trigonal InB₂N₂Sb in P3m1 by r2SCAN+D3(BJ) -> lattice constant a 2.788 Å, lattice constant c 10.72 Å, density 6.590 g/cm³, mean distance to the nearest neighbour 1.872 Å, shortest distance from N to its first shell of neighbours 1.611 Å, longest distance from N to its first shell of neighbours 1.669 Å
tetragonal Bi₄AlCdSr₂ in I-4m2, -3% biaxial strain parallel to (001) by GGA-PBE -> lattice constant a 4.655 Å, lattice constant c 22.77 Å, density 7.742 g/cm³, mean distance to the nearest neighbour 3.183 Å, shortest distance from Bi to its first shell of neighbours 2.990 Å, longest distance from Bi to its first shell of neighbours 3.471 Å
orthorhombic GaAg₆Sb in Pmm2 by GGA-PBEsol -> lattice constant a 4.717 Å, lattice constant b 5.858 Å, lattice constant c 5.077 Å, density 9.928 g/cm³, mean distance to the nearest neighbour 2.860 Å
monoclinic Si₃Ge₃N₈ in Pm by GGA-PBE -> lattice constant a 7.866 Å, lattice constant b 3.014 Å, lattice constant c 7.896 Å, density 4.230 g/cm³, mean distance to the nearest neighbour 1.771 Å, β of the conventional cell 119.7 °
CoFe in P3m1 by GGA-PBEsol -> lattice constant a 2.468 Å, lattice constant c 12.21 Å, density 8.878 g/cm³, mean distance to the nearest neighbour 2.456 Å; vs expt.: CoFe (phase not stated): density = 8031 kg/m³
tetragonal Al₈Cu₄Y in I4/mmm, uniaxial strain ε = +3% along [110] by GGA-PBE -> lattice constant a 8.935 Å, lattice constant c 5.122 Å, density 4.543 g/cm³, mean distance to the nearest neighbour 2.646 Å, shortest distance from Al to its first shell of neighbours 2.576 Å, longest distance from Al to its first shell of neighbours 3.205 Å; vs expt.: unstrained Al8Cu4Y (CeMn4Al8 type, I4/mmm): a = 8.72, c = 5.16 Å
rhombohedral AlIn₃N₄ in R3m by GGA-PBEsol -> lattice constant a 3.415 Å, lattice constant c 33.77 Å, density 6.244 g/cm³, mean distance to the nearest neighbour 2.051 Å, shortest distance from N to its first shell of neighbours 1.866 Å, longest distance from N to its first shell of neighbours 2.185 Å
orthorhombic ZnMgF₄ in Cmmm, -1.5% biaxial strain parallel to (001) by DFT-LDA -> lattice constant a 6.385 Å, lattice constant b 6.415 Å, lattice constant c 3.095 Å, density 4.341 g/cm³, mean distance to the nearest neighbour 1.943 Å, shortest distance from Mg to its first shell of neighbours 1.925 Å
NiAs-type TiAs in P63/mmc, -0.8% biaxial strain in the (0001) plane by GGA-PBEsol -> lattice constant a 3.583 Å, lattice constant c 6.122 Å, density 5.992 g/cm³, mean distance to the nearest neighbour 2.573 Å, shortest distance from As to its first shell of neighbours 2.573 Å, longest distance from As to its first shell of neighbours 2.573 Å; vs expt.: unstrained TiAs (β, NiAs type, P63/mmc): a = 3.64, c = 6.15 Å
zinc blende indium bismuthide by GGA-PBE -> lattice constant a 6.855 Å, density 6.677 g/cm³, mean distance to the nearest neighbour 2.968 Å, shortest distance from In to its first shell of neighbours 2.968 Å, longest distance from In to its first shell of neighbours 2.968 Å
tetragonal TaSbO₅ in I4mm, at 10 gigapascals by GGA-PBEsol -> lattice constant a 5.248 Å, lattice constant c 8.648 Å, density 5.336 g/cm³, mean distance to the nearest neighbour 1.853 Å, shortest distance from Sb to its first shell of neighbours 1.866 Å, longest distance from Sb to its first shell of neighbours 1.874 Å
orthorhombic TiZrSi₄ in F222, uniaxial strain ε = +0.8% along [010] by GGA-PBE -> lattice constant a 4.967 Å, lattice constant b 8.580 Å, lattice constant c 8.791 Å, density 4.458 g/cm³, mean distance to the nearest neighbour 2.607 Å, shortest distance from Ti to its first shell of neighbours 2.638 Å